URbO3Cl (space group P2_1/m), +1% uniaxial strain along [100]; DFT-PBEsol; lowest optical phonon at the zone centre (negative if imaginary): 37.35 cm⁻¹; mean electronic relative permittivity: 3.623; long-wavelength refractive index (mean over directions): 1.903
Ru3IrCo3 (space group R3m); MACE-MPA-0 (machine-learned potential); lowest optical phonon at the zone centre (negative if imaginary): 60.26 cm⁻¹